Calculated properties

When the B_C defect (site 1 of 3) in TiHf5C3N3 (space group No. 156) (1 in 9) is calculated with r2SCAN, the energy of substitution is 1.0 eV. We ran HSE06 on the Au_Zn defect (site 2 of 2) in Ta2Zn3O8 (space group No. 15) (1 in 6) and found that its energy of substitution is 5.2 eV. We ran r2SCAN on Zn substituting for Li (3-fold site) in Li2TiTeO6 (space group R3) (1 in 8) and found that its energy of substitution is 2.2 eV. When Fe substituting for Co in HfCo2 (space group Fd-3m) (1 in 16) is calculated with PET-OMat-S (machine-learned potential), the energy of substitution is 0.1 eV. We ran HSE06 on the Ca_Yb defect in Cu4PdYb (space group No. 216) (1 in 4) and found that its energy of substitution is 0.0 eV. We ran PET-OMAD-S (machine-learned potential) on the Cd_Mg defect in half-Heusler NiMgSb (1 in 8) and found that its energy of substitution is 0.8 eV. We ran r2SCAN+SOC on the Be_Al defect in ordered Ga0.75Al0.25P0.25As0.75 (space group No. 7) (1 in 4) (remark: doubtful: it includes the strain energy of another functional's geometry) and found that its energy of substitution is 1.0 eV. When the N_C defect in Ti2MgC (space group No. 160) (1 in 7) is calculated with LDA (remark: doubtful: it includes the strain energy of another functional's geometry), the energy of substitution is -2.9 eV. When Al substituting for Ge (site 2 of 3) in La2PdAu3Ge4 (space group P-4m2) (1 in 16) is calculated with r2SCAN+SOC (remark: doubtful: it includes the strain energy of another functional's geometry), the energy of substitution is -0.8 eV. We ran HSE06 on the C_N defect (site 3 of 6) in ordered Zr0.5Ti0.5N (space group No. 99) (1 in 24) (remark: doubtful: it includes the strain energy of another functional's geometry) and found that its energy of substitution is 1.6 eV. When the Mo_Ru defect (site 1 of 2) in Ru3LaBa4O12 (space group No. 166) (1 in 6) is calculated with PBEsol (remark: not the ground state), the energy of substitution is -3.3 eV. We ran PBEsol on the W_Hf defect in CoHfSi (space group No. 62) (1 in 8) and found that its energy of substitution is 1.2 eV. When the In_Hg defect (site 3 of 5) in ZnHg5Te6 (space group No. 156) (1 in 15) is calculated with LDA (remark: doubtful: it includes the strain energy of another functional's geometry), the energy of substitution is 0.1 eV. We ran r2SCAN on the Se_N defect in pyrite-type GeN2 (space group No. 205) (1 in 16) and found that its energy of substitution is 6.3 eV. When the Ge_C defect in rhombohedral graphite (carbon) (1 in 50) is calculated with optB88-vdW (remark: doubtful: it includes the strain energy of another functional's geometry), the energy of substitution is 5.5 eV. We ran PET-OMat-S (machine-learned potential) on the Ti_V defect (next to 3 Ge and 7 Si) in ordered VMoGe1.5Si2.5 (space group No. 38) (1 in 6) and found that its energy of substitution is -0.1 eV. We ran r2SCAN on the Ge_C defect in AuNb2C (space group No. 194) (1 in 8) and found that its energy of substitution is 4.1 eV. When Au substituting for Hg in RbHgSbSe3 (space group P21/c) (1 in 4) is calculated with SCAN (remark: doubtful: it includes the strain energy of another functional's geometry), the energy of substitution is 1.0 eV. When the Sc_Ag defect in L12 AgPt3 (space group No. 221) (1 in 8) is calculated with MACE-MPA-0 (machine-learned potential), the energy of substitution is -4.5 eV. We ran r2SCAN on Cl substituting for N (site 8 of 8) in Ta2W5MoN8 (space group P1) (1 in 16) and found that its energy of substitution is 4.9 eV. When the Cd_Al defect in AlMoW2 (space group No. 131) (1 in 8) is calculated with PBEsol, the energy of substitution is 2.2 eV. We ran optB86b-vdW on the Sn_Zr defect (site 1 of 3) in Zr3SSe5 (space group No. 156) (1 in 12) (remark: doubtful: it includes the strain energy of another functional's geometry) and found that its energy of substitution is 3.7 eV. We ran HSE06 on the Ag_Cu defect in chalcopyrite copper indium selenide (space group No. 122) (1 in 10) (remark: doubtful: it includes the strain energy of another functional's geometry) and found that its energy of substitution is 0.2 eV. We ran PBEsol on the Re_Al defect in B3 aluminium antimonide (1 in 16) and found that its energy of substitution is 3.8 eV.